Sc6Ag5Sn(001) surface [Immm], 14.4 Å film by HSE06 => calculated band gap 0.00 eV